Calculated properties

We ran HSE06 ΔSCF on r²SCAN+rVV10 geometries on an O atom (in C2H7O3Si; bonded to C and Si; accepting an H bond from O) of the adsorbed product of the step O-Si(OMe)3* + H2O → O-Si(OH)(OMe)2* + MeOH (earlier: Si(OMe)4 binds at O-H and loses OMe as MeOH) on amorphous SiO<sub>2</sub> with a surface OH density of 4.1 nm⁻² (coverage 0.69 per nm²) (remark: its lab check passed, but had no case like this; one small patch, and a learned potential made the glass; the surface is metastable, as it has a lower form; the product may have lower forms) and found that its O 1s binding energy (referenced to the vacuum level of the adsorbate-free surface, calibrated to one measured line) is 538.34 eV and its O 1s BE shift from the substrate signal is 0.17 eV.